Task: estimate the r²SCAN+rVV10 result for Cd2 Mn1 Te3 (P3m1, no. 156) (remark: without LO-TO splitting).
Answer: highest zone-center phonon frequency 193 cm⁻¹

Task: estimate the DFT (r2SCAN) result for a (331) slab of half-Heusler MnCoSb (F$\bar{4}$3m, no. 216).
Answer: surface energy 1.44 J/m²

Q: What does DFT (r2SCAN) give for Ba6 S8 Zr1 (Fm$\bar{3}$m, no. 225)?
A: The volume is 33.2 Å³ per atom.

Task: estimate the phonons alone in PBEsol, at 300 K result for Cu1 La1 Si1 (P6$_{3}$/mmc, no. 194).
Answer: mean free path of electrons at 300 K 8.0 nm

Q: What does r²SCAN+rVV10 give for cadmium polonide (CdPo) (F$\bar{4}$3m, no. 216)?
A: The free path beyond which half of the heat is carried at 300 K by the Boltzmann equation in r2SCAN is 100.0 nm and the share of the heat-carrying phonons' scattering that is by four-phonon collisions at 300 K by the Boltzmann equation in r2SCAN is 66.1 %.

Q: What does r²SCAN+rVV10 give for a (221) slab of bromine(V) fluoride (BrF$_{5}$) (Cmc2$_{1}$, no. 36)?
A: The surface energy is 0.11 J/m².

Q: What does DFT (r2SCAN) give for Mn1 O4 Sn1 Zn1 (P4$_{1}$22, no. 91)?
A: The net magnetic moment is 0.00 μB per atom.

Task: estimate the r²SCAN+DMFT at 600 K with a fixed double counting, paramagnetic, with an assumed rate for phonons result for B2 MnZn.
Answer: resistivity at 600 K by DMFT 242 μΩ cm